First-principles data

Formula & System & Theory & Remark & Thermodynamic threshold energy at 0 K [eV] \\
\hline
the gas-phase ion-pair formation e⁻ + NiOF → NiF⁺ + O⁻ + e⁻ & - & CCSD(T)//ωB97X-D3(BJ) & not checked against measurements; some of this molecule's thresholds have a large triples correction & 12.00 \\
dissociative ionization of gaseous InCl2(NH2) by electron impact to give InCl2 + NH2⁺ + 2 e⁻ & - & B2GP-PLYP-D3(BJ)//ωB97X-D3(BJ) & not checked against measurements & 13.96 \\
gas-phase dissociative electron attachment e⁻ + ZrCl3(NEt2) → ZrCl2(NEt2)⁻ + Cl & - & B2GP-PLYP-D3(BJ)//ωB97X-D3(BJ) & not checked against measurements & 4.32 \\
the gas-phase ion-pair formation e⁻ + 1-C6H12 → nPr⁺ (rearranged) + allyl⁻ + e⁻ & parent molecule: 1-hexene, allyl: allyl radical & PBE0-D3(BJ)//ωB97X-D3(BJ) & not checked against measurements & 9.76 \\
gas-phase EI fragmentation pathway TiCl4(NH3) + e⁻ → TiCl3(NH3) + Cl⁺ + 2e⁻ & - & r²SCAN-D4//ωB97X-D3(BJ) & not checked against measurements & 16.67 \\
gas-phase EI fragmentation pathway Cl2O + e⁻ → ClO + Cl⁺ + 2e⁻ & - & ωB97M-V//ωB97X-D3(BJ) & not checked against measurements & 14.44 \\
formation of the WOF3(AsH3)⁺/F⁻ ion pair in electron collisions with free WOF4(AsH3) molecules & - & PBE0-D3(BJ)//ωB97X-D3(BJ) & not checked against measurements & 9.27 \\
formation of the TiCl3(PH3)⁺/Cl⁻ ion pair in electron collisions with free TiCl4(PH3) molecules & - & r²SCAN-D4//ωB97X-D3(BJ) & not checked against measurements & 7.24 \\